crystal & symmetry & case & method & remark & result \\
\hline
baddeleyite-type hafnia & - & La atom occupying a Hf lattice site & r2SCAN with HSE06 band edges + a polaron self-interaction correction & a charge may not be stable; such peaks were too low in GaN; this method missed its lab check on levels & PL band maximum ħω_max for radiative capture of a CBM electron in charge state 0 3.66 eV \\
the gas-phase dissociation SiMe2(NHtBu) → SiMe(NHtBu) + CH3 & - & - & B2GP-PLYP-D3(BJ)//ωB97X-D3(BJ) & not checked against measurements & bond dissociation energy at 0 K 1.99 eV \\
amorphous In-Zn oxide (In:Zn = 1:2) & - & In atom (bonded to 5 O at 2.05 to 2.59 Å), defect-free, quenched sample 2 & r2SCAN with semicore states & such values missed their lab check, which had only other elements; a learned potential made the glass & ¹¹⁵In quadrupolar coupling constant C_Q 290 MHz \\
fluorinated β-Ga$_{2}$O$_{3}$(010), θ(F) = 11.6 nm⁻² & - & reaction Ga* + 3 F* + HBr(g) → Ga vacancy + GaF2Br(g) + HF(g) at a top Ga atom (originally bonded to 3 F and 2 O), surface unit cell of 1.37 nm² & r2SCAN+rVV10 & this method missed its lab check on which materials etch; the surface is metastable, as it has a lower form & overall reaction energy per atom removed 4.40 eV \\
4H-SiC & P63mc & Co on Si's site, 4H polytype, hexagonal (h) Si site, charge -2, 3 unpaired electrons, no free-carrier scattering, 1e20 defects/cm³, 300 K, relaxation-time approximation & HSE06 (partly with r2SCAN force constants) + T-matrix and Boltzmann transport & the same calculation in r2SCAN missed its lab check on dopants that give free carriers; the defect's scattering is probably a little low; leaves out scattering by the defect's spin or reorientation; from a small supercell, whose images affect the defect strongly & frequency below which phonons carry 50% of the heat 2.6 THz; phonon MFP at 50% thermal conductivity accumulation 1700 nm \\
Si$_{28}$B$_{6}$P$_{4}$O$_{75}$ glass (a borophosphosilicate with Si, B and P in the atomic proportions 14:3:2) & - & one HF molecule, at the bottleneck of one simulation cell, centered 2.22 Å from the nearest atom of the unperturbed glass, shortest guest–host contact H···O 2.35 Å & r2SCAN+rVV10 & the glass is a bond-switching model; for the intact gas, which may also react with the glass & jump distance 0.8 Å; maximum net host-atom displacement Δr$_{max}$ for the jump 0.3 Å; saddle-point energy of that single hop relative to its higher-energy endpoint (lower-precision settings) 0.07 eV; single-hop migration barrier from the deeper site (coarser settings) 0.11 eV \\
2H-WS$_{2}$ (space group P63/mmc) with As replacing 2.08% of the S atoms (7.7×10²⁰ cm⁻³) & - & bulk layered compound, periodic impurities in the neutral charge state, lattice vectors from r2SCAN+rVV10 before doping, SOC off & LAK on r2SCAN+rVV10 geometries & the same calculation in HSE06 missed its lab check & optical hole mass with E$_{F}$ shifted rigidly in the undoped host bands to give the same hole count 0.776 m_e; unscreened plasma frequency ħω_p (rigid-band model of the undoped host, same hole density) 1.17 eV \\
cubic calcium fluoride & - & O interstitial & r2SCAN with HSE06 band edges & a lower state may be missing; the guest may have taken a host atom's site; such peaks were too low in GaN & PL band maximum ħω_max for radiative capture of a VBM hole in charge state -2 3.44 eV \\